DFT results

[HSE06 on r2SCAN geometries] InGaZnO4 in the amorphous state, O atom (bonded to 2 In and 1 Ga; 3.35 Å from the defect) at an O vacancy (charge +2; the missing O was bonded to 2 In and 1 Zn; nearest metals In at 1.9 Å, In at 2.3 Å, Zn at 2.4 Å, Ga at 3.4 Å and Ga at 3.5 Å) (remark: such values missed their lab check; a learned potential made the glass; includes a lasting rearrangement of the glass): ¹⁷O NMR quadrupolar coupling parameter C_Q = 4.42 MHz
[r2SCAN+rVV10] polar orthorhombic (Pca21) HfO2 with uncompensated vacancies on 3.12% of the O sites, stress-free, Hf32O62 cell, uniform polarization reversal with the polar and spacer layers swapping roles (remark: this method missed its lab check; another path to the same state is lower; real films switch at far lower fields): Ec,int from the path's maximum slope, forward direction = 19.0 MV/cm, homogeneous-switching coercive field from the path's steepest slope, backward = 16.8 MV/cm
[ωB97M-V//PBE0-D3(BJ)] gas-phase reaction Si(OMe)3(O2CH) → SiH(OMe)3 + CO2 (remark: not checked against measurements): molar enthalpy of reaction, Δ_rH_m, at 298 K = 88.1 kJ/mol, free energy change ΔG for the reaction at 298 K, 1 bar = 44 kJ/mol, free energy change ΔG for the reaction at 500 K, 1 bar = 13 kJ/mol, free energy change ΔG for the reaction at 700 K, 1 bar = -18 kJ/mol
[r2SCAN+rVV10] freestanding (100)-oriented tetragonal ZrO2 (P42/nmc) thin film with a thickness of 8 cation layers, indices for (a, b, c) = (3.6, 3.6, 5.2) Å, 3 HCl(ads) per 37 Å² on each side (remark: not checked against measurements): cation Bader charge averaged over cation layer 1 on both sides (layer 1 = outermost) = 2.60 e, cation Bader charge averaged over cation layer 2 on both sides (layer 1 = outermost) = 2.67 e, cation Bader charge averaged over cation layer 3 on both sides (layer 1 = outermost) = 2.69 e, cation Bader charge averaged over cation layer 4 on both sides (layer 1 = outermost) = 2.69 e
[rev-vdW-DF2//r2SCAN+rVV10] Ge(100)-(2×1), with one H on each dimer atom, reaction Ge-H* + SiMe3(NMe2) → Ge-NMe2* + SiHMe3 (SiMe3(NMe2) = (dimethylamino)trimethylsilane), 1.28 nm² cell (remark: not checked against measurements): adsorbed-product state energy with respect to the isolated reactants = 0.11 eV, ΔE, separated reactants → separated products = 0.31 eV, energy required to desorb the gaseous product = 0.20 eV
[PBE0-D3(BJ)//ωB97X-D3(BJ)] electron-impact dissociative attachment of MoH2F3 gas forming MoHF3 and H⁻ (remark: not checked against measurements): thermochemical reaction threshold ΔE(0 K) = 1.09 eV
[ωB97X-D3(BJ)] gaseous MgCl(NHMe)⁺, doublet, cation of: chloro(methylamido)magnesium: zero-point vibrational energy = 1.460 eV, lowest normal-mode frequency (harmonic) = 45 cm^-1, harmonic wavenumber of the highest-frequency mode = 3487 cm^-1
[r2SCAN meta-GGA] Ni3Si (Pm-3m), interstitial C, most stable site, C next to 6 Ni, C taken from CH4 with release of H2 (remark: not checked against measurements): solution energy E_sol excluding zero-point energy = 2.89 eV, ZPE-corrected solution energy = 2.36 eV